First-principles data

compound, space group, system, functional, remark, result
Mg4NiIr, "P4/mmm, No. 123", -, r²SCAN, -, iridium electric field gradient (V_zz) 14.4 ×10²¹ V/m²; asymmetry parameter of the electric field gradient at Ir 0.00
CaNi2TeO6, R3, -, r²SCAN, -, T_C 100 K; mean-field transition temperature T_MF 164 K; θ_CW -175 K; spin wave (SW) bandwidth W_SW 44 meV
MgAuZn2, "Pmmn, No. 59", -, r²SCAN, -, gold electric field gradient (V_zz) -5.06 ×10²¹ V/m²; asymmetry parameter of the electric field gradient at Au 0.40
NiMnTe4, "P2/m, No. 10", -, r²SCAN with spin–orbit coupling, -, MAE per unit volume 1.61 MJ/m³; magnetocrystalline anisotropy (MCA) 1.5 meV per magnetic atom; anisotropy field B_a 15 T; magnetic hardness parameter κ 5.30; upper bound on (BH)_max 14 kJ/m³
Ca2Pd4AuSn3, "P-4m2, No. 115", 197Au Mössbauer spectroscopy, r²SCAN, -, quadrupolar splitting for Au -0.08 mm/s
La3Ir2, "R-3c, No. 167", -, r²SCAN, -, iridium electric field gradient (V_zz) -11.2 ×10²¹ V/m²; asymmetry parameter of the electric field gradient at Ir 0.00
4H-aluminum nitride, "P63mc, No. 186", -, r²SCAN, signs depend on the cell's orientation, SHG coefficient d33 1.86 pm/V; SHG coefficient d31 0.20 pm/V
VRuAu, P4/nmm, -, r²SCAN, -, gold electric field gradient (V_zz) -0.25 ×10²¹ V/m²; asymmetry parameter of the electric field gradient at Au 0.00; magnitude of C_Q(Au) 3.27 MHz; highest nuclear quadrupole resonance frequency of gold 1.64 MHz
Sr5Sn2Sb, "I4/mcm, No. 140", -, r²SCAN, -, calculated VBM–CBM gap 0.39 eV
V2Pd8Cu, "C2/m, No. 12", -, r²SCAN with spin–orbit coupling, -, MAE per unit volume 0.33 MJ/m³; magnetocrystalline anisotropy (MCA) 0.16 meV per magnetic atom; anisotropy field B_a 3.2 T; magnetic hardness parameter κ 2.46; upper bound on (BH)_max 14 kJ/m³
TiFe2Pd9, P4/mmm, -, r²SCAN with spin–orbit coupling, -, MAE per unit volume -0.074 MJ/m³; magnetocrystalline anisotropy (MCA) -0.041 meV per magnetic atom
Sr5Mg4In4, "I4/m, No. 87", -, r²SCAN, -, magnesium electric field gradient (V_zz) 1.17 ×10²¹ V/m²; asymmetry parameter of the electric field gradient at Mg 0.03; magnitude of C_Q(Mg) 5.62 MHz; highest nuclear quadrupole resonance frequency of magnesium 1.69 MHz; indium electric field gradient (V_zz) 4.79 ×10²¹ V/m²; asymmetry parameter of the electric field gradient at In 0.52
Mn3CrP6Te2O24, "P1, No. 1", -, HSE, -, calculated VBM–CBM gap 2.63 eV
TaV2Al, P4/mmm, -, r²SCAN with spin–orbit coupling, -, MAE per unit volume 0.088 MJ/m³; magnetocrystalline anisotropy (MCA) 0.017 meV per magnetic atom
YSc3Fe, "Pm-3m, No. 221", -, r²SCAN, -, T_C 178 K; spin wave (SW) bandwidth W_SW 193 meV
Mg2ZnSe2S, "Cmc21, No. 36", -, r²SCAN, signs depend on the cell's orientation, linear EO (Pockels) coefficient r33 -0.02 pm/V
Ba3SrIr2O9, "P-3m1, No. 164", -, r²SCAN, -, iridium electric field gradient (V_zz) -3.79 ×10²¹ V/m²; asymmetry parameter of the electric field gradient at Ir 0.00
Mg8IrCu2, "C2/m, No. 12", -, r²SCAN, -, iridium electric field gradient (V_zz) -5.37 ×10²¹ V/m²; asymmetry parameter of the electric field gradient at Ir 0.50; magnitude of C_Q(Ir) 106 MHz; highest nuclear quadrupole resonance frequency of iridium 55.2 MHz
Ti3Te, "P21/m, No. 11", -, r²SCAN, "The state that began with all its spins parallel has lost its moments, and lies 6.4 meV per spin above this order in r2SCAN, which is far less than parallel spins do in the model. So its spins don't follow the model, and none of these values can be relied on", antiferromagnetic ordering temperature 66 K; mean-field transition temperature T_MF 112 K; θ_CW -157 K; spin wave (SW) bandwidth W_SW 185 meV; maximum magnon velocity 60 km/s; slowest spin-wave velocity v_sw 27 km/s
MgIn12Sn6, R-3, -, r²SCAN, -, E_hull 91 meV per atom
amorphous Cu34Zr23P22Fe21, -, -, r²SCAN, a learned potential made the glass; the density missed its lab check, mean coordination by solid-angle shells 11.457; mean bond length by solid-angle shells 2.703 Å
BaSrPtZn, "R3m, No. 160", -, r²SCAN+rVV10, -, lowest plasmon energy 2.81 eV; transparency window width above the plasmon energy 0.00 eV
cadmium sulphide, "P63mc, No. 186", electron transport, r²SCAN with spin–orbit coupling, -, "S (300 K, doping 1e+20 cm⁻³) -26 uV/K"
V4MnRu, "P4/mmm, No. 123", -, r²SCAN with spin–orbit coupling, -, Mn orbital magnetic moment (spin quantization axis along c) 0.011 Bohr magnetons; m_orb(Mn) for M ∥ a 0.009 Bohr magnetons
Ba3(PO4)2, R-3m, interstitial O, r²SCAN with HSE06 band edges, -, trap level E_t − E_v (+2/+1) 0.40 eV
hexagonal ZIS, "P-3m1, No. 164", electron transport, r²SCAN with spin–orbit coupling, "The undoped crystal's own electrons and holes change the coefficient by 10 μV/K or more up to 10¹⁸ per cm³ at 600 K and up to 10¹⁹ at 900 K, and the second set's often at heavier doping and lower temperature too. Those values hang on the gap, and on giving electrons and holes the same relaxation time. r2SCAN usually makes a gap too narrow. HSE06 gives these bands a gap of 1.00 eV", peak thermoelectric power factor per relaxation time at 300 K 1.8 ×10¹⁰ W/(m K² s); peak thermoelectric power factor per relaxation time at 600 K 4.0 ×10¹⁰ W/(m K² s); peak thermoelectric power factor per relaxation time at 900 K 5.8 ×10¹⁰ W/(m K² s)
hexagonal GST-147, -, -, HSE06 with spin–orbit coupling, -, undoped Seebeck coefficient α at 600 K (scattering rate ∝ DOS) 37 uV/K; undoped Seebeck coefficient α at 900 K (scattering rate ∝ DOS) 20 uV/K
ilmenite lithium niobate, -, F on the O site, r²SCAN with HSE06 band edges, -, classical activation energy for non-radiative capture of a hole by the defect with charge 0 1.76 eV
V4Ru3Ir, Pmmm, -, r²SCAN with spin–orbit coupling, -, MAE per unit volume 0.24 MJ/m³; magnetocrystalline anisotropy (MCA) 0.042 meV per magnetic atom; anisotropy field B_a 1.3 T; magnetic hardness parameter κ 1.19; upper bound on (BH)_max 43 kJ/m³
Sr4MgAg, P21/m, -, r²SCAN, -, ρλ product along the least favorable axis 39.8 ×10⁻¹⁶ Ω m²; spin polarization of the current -4 %
SnTe3O8, "Ia-3, No. 206", "Sb on the Sn site, in the growth that favours it most", r²SCAN with HSE06 band edges, -, formation energy E_f of the defect with charge 0 for a Fermi level at the top of the valence band 0.98 eV
ordered BiSbTe1.5Se1.5, "R3m, No. 160", p-type carriers, r²SCAN with spin–orbit coupling, "The undoped crystal's own electrons and holes change the coefficient by 10 μV/K or more up to 10¹⁹ per cm³ at 300 K, up to 10²⁰ at 600 K and up to 10²⁰ at 900 K, and the second set's often at heavier doping and lower temperature too. Those values hang on the gap, and on giving electrons and holes the same relaxation time. r2SCAN usually makes a gap too narrow. HSE06 gives these bands a gap of 0.06 eV", "S (300 K, doping 1e+18 cm⁻³) 160 uV/K; S (300 K, doping 1e+21 cm⁻³) 17 uV/K"